Formula; Space group; Case; Method; Remark; Result
Zn₄Si₃GeN₈; P1, no. 1; P = 1.5 GPa; r2SCAN; -; static dielectric constant 9
CuAu-ordered Ga₀.₅Al₀.₅N; -; P = 8 GPa; LDA; -; hole mass (harmonic mean over directions) 0.567 m_e
BeZn₃Te₄; P4̄m2, no. 115; -; PBEsol; doubtful: two programs disagree under PBEsol; birefringence (extraordinary less ordinary index) 0.001
Hf₃Rh; Fm3̄m, no. 225; at the lattice parameters of Nb₃Rh; MS2; -; "density of states within about 0.2 eV of the Fermi level 1.073 states/eV per atom; mean Fermi velocity 4.336 10⁵ m/s"